DFT results

| Formula | Space group | Functional | Remark | Result |
|---|---|---|---|---|
| YMn2GeC | Cmcm, #63 | PET-OMat-S (machine-learned potential) | - | lowest zone-center optical phonon frequency (negative if imaginary) 117.9 cm^-1 |
| FeCoPtNi | P4mm, #99 | EAM (force field) | - | lowest zone-center optical phonon frequency (negative if imaginary) 108.5 cm^-1 |
| LaNO4 | I4_1/amd, #141 | PBE | - | lowest zone-center optical phonon frequency (negative if imaginary) 94.19 cm^-1; average high-frequency dielectric constant 3.810; directionally averaged long-wavelength refractive index 1.952; linear birefringence (e-ray index minus o-ray index) 0.202 |
| CdMn3Te4 | P-3m1, #164 | PET-OMat-S (machine-learned potential) | not the ground state | lowest zone-center optical phonon frequency (negative if imaginary) 40.49 cm^-1 |
| NiCuO4 | Imma, #74 | CHGNet 0.3.0 (machine-learned potential) | - | lowest zone-center optical phonon frequency (negative if imaginary) 97.75 cm^-1 |
| CoCu2 | I4/mmm, #139 | PBE | - | lowest zone-center optical phonon frequency (negative if imaginary) 139.6 cm^-1 |
| MgCdZn2O4 | P3m1, #156 | SevenNet-l3i5 (machine-learned potential) | - | lowest zone-center optical phonon frequency (negative if imaginary) 50.44 cm^-1 |
| In5P4Sb | R3m, #160 | PET-OMAD-S+D3(BJ) (machine-learned potential) | - | lowest zone-center optical phonon frequency (negative if imaginary) 18.11 cm^-1 |